K5CuP2 (R-3m) / PET-OMat-S (machine-learned potential) / formation energy per atom -0.3 eV/atom
Hf2FeN (No. 160) / RPA@PBEsol (remark: doubtful: it includes the strain energy of another functional's geometry) / formation energy per atom -0.7 eV/atom